Compound & Space group & System & Functional & Remark & Result \\
\hline
trigonal Mo$_2$SSe$_7$W$_2$ & P3m1, No. 156 & (0001) in-plane biaxial strain of -1% & PBE+D3(BJ) & - & unit-cell edge length a 3.230 Å; cell length c 25.47 Å; volumetric mass density 8.262 g/cc; ⟨d$_{NN}$⟩ 2.505 Å; shortest bond length from W to its first coordination sphere 2.416 Å; maximum first-shell bond length around tungsten 2.534 Å \\
cubic CuI$_2$P$_2$Ru$_2$ & F$\bar{4}$3m, No. 216 & -0.5% strain applied along the [111] axis & DFT-PBE & doubtful & uniaxial normal stress (compression negative) -0.562 GPa \\
trigonal Al$_4$As$_3$Sb & P3m1, No. 156 & - & PBE+D3 & - & direction-averaged hole mass m$_h$ (harmonic mean) 0.262 m_0 \\
trigonal Cd$_2$SSe & P3m1, No. 156 & - & Stillinger-Weber (force field) & without LO-TO splitting & highest phonon wavenumber at q = 0 (without LO–TO splitting) 369 1/cm \\
trigonal Al$_2$CdO$_6$Sn & P$\bar{3}$m1, No. 164 & (0001) in-plane biaxial strain of -0.75% & rev-vdW-DF2 & without LO-TO splitting & highest phonon wavenumber at q = 0 (without LO–TO splitting) 858 1/cm \\
AlCaF$_6$Li (LiCAF) & - & +1.5% (0001) biaxial strain, out-of-plane dimension fixed & DFT (LDA) & doubtful & direction-averaged hole mass m$_h$ (harmonic mean) 7.468 m_0 \\
tetragonal Ge$_2$O$_6$TiZr & P4mm, No. 99 & - & MACE-MPA-0 (machine-learned potential) & - & average volume per atom 14 Å^3/atom \\
rhombohedral BaF$_6$Ge & R$\bar{3}$m, No. 166 & - & DFT-HSE06 & - & calculated lowest direct band-gap energy E$_{dir}$ 7.935 eV \\